DFT results

Crystal, System, Functional, Remark, Highest stable charge [e]
theta-Al2O3, silicon-vacancy pair (Si(Al)–V(Al)), HSE06, the host may rearrange around Si_Al–v_Al(+2); shallow levels aren't counted, 2